We ran HSE06 on vanadium on the Mo site in Mo2Ga2C (P6_3/mmc, No. 194) (6.25% V substitution) and found that its density of states N(E) averaged over approximately EF ± 0.4 eV is 0.331 states/eV per atom.